First-principles data

| Crystal | Space group | System | Theory | Remark | Result |
|---|---|---|---|---|---|
| Al(C2H5)2–Cl bond-breaking step Al(C2H5)2Cl* → Al(C2H5)2* + Cl* on Al-terminated D023-ZrAl3(110) | - | - | harmonic transition-state theory on optB88-vdW//rev-vdW-DF2 | the same calculation in rev-vdW-DF2 missed its lab check on barriers; a reactant or product has no intact minimum | log10 k_f(200 °C) in s⁻¹ 11.1; log10 k_f(300 °C) in s⁻¹ 11.3; log10 k_f(400 °C) in s⁻¹ 11.5; log10 of the probability of reaction per surface impingement from the gas at 300 °C 0.0 |
| α-cristobalite SiO2(101) with 4.9 single Si-OH groups per nm² | - | reaction O-H* + VO(OiPr)3 → O-V(OH)(OiPr)3* (addition across a double bond), cell cross-section 1.63 nm² parallel to the surface | transition-state theory on ωB97M-V//r2SCAN+rVV10 | not checked against measurements | log₁₀ of the first-order rate constant for reaction from the adsorbed state, in s⁻¹, at 100 °C -3.8; log₁₀ of the first-order rate constant for reaction from the adsorbed state, in s⁻¹, at 200 °C -0.4; log₁₀ of the first-order rate constant for reaction from the adsorbed state, in s⁻¹, at 300 °C 1.8; log₁₀ of the first-order rate constant for reaction from the adsorbed state, in s⁻¹, at 400 °C 3.4 |
| zinc-blende GaP | - | Sn on the P site, charge 0, spin 1/2, about C1 symmetry, nucleus: P with 4 Ga at 2.35 to 2.37 Å, 3.84 Å from the atom with the most spin | DD-PBE0 on HSE06 geometries | the isotropic part lacks core polarization | ³¹P isotropic hyperfine interaction a_iso 29.5 MHz; ³¹P anisotropic hyperfine coupling constant b (A∥ = a + 2b) 16.6 MHz |
| β-Ga2O3 | No. 12 | Ti on the Ga site complexed with Be on the Ga site, charge +1, spin 1/2, on the Ga site with 4 O at a mean 1.84 Å and the Ga site with 6 O at a mean 2.00 Å, about Cs symmetry, nucleus: Ti with 6 O at 1.87 to 2.10 Å, part of the defect, 3.51 Å from the atom with the most spin | PBEsol on HSE06 geometries | - | atomic spin population (Voronoi partitioning) -0.002 electrons |